## bare Ir(111) surface, surface Ir atom (bonded to 9 Ir, and to F of the adsorbate; level with the adsorbate-free surface's top heavy atom; one of 3 alike) beside the adsorbed product of the step MoF6 → MoF5* + F*, coverage 0.98 per nm²
r2SCAN on r2SCAN+rVV10 geometries results
remark: the product may have lower forms
net Bader charge of the iridium atom in the ground state: 0.20 e
Bader charge on Ir in the core-hole state, including the charge of the hole: 0.03 e
range of initial-state Ir 4f7/2 core-level shifts among like atoms (max − min): 0.29 eV